Computed values

## hydrogen interstitial in a-InGaZnO4, q = +1, hydroxyl with O–Zn = 1.93 Å and O–In = 2.08 Å, next O at 1.8 Å from H
r2SCAN meta-GGA results
remark: a learned potential made the glass; this method's wavenumbers just missed their lab check
ν_O-H (harmonic): 3322 cm⁻¹
oxygen–hydrogen bond length: 0.986 Å
q_Bader(H): 0.63 e